First-principles data

PBE run on In5GaP4As2 in P1, #1, neutral P vacancy defect (site 2 of 4), 24 atoms per supercell (remark: doubtful) finished: total spin magnetic moment of the cell = 0.140 Bohr magnetons, maximum local spin moment = 0.008 Bohr magnetons
r2SCAN+D3(BJ) run on ordered Zr0.5Ti0.5S1.5Se0.5 in P3m1, #156, Cl at the Se position, 1 in every 4 substituted (remark: doubtful: the moment doesn't fit the electron count, so bands are partly filled on this k-mesh) finished: total spin magnetic moment of the cell = 0.772 Bohr magnetons, maximum local spin moment = 0.242 Bohr magnetons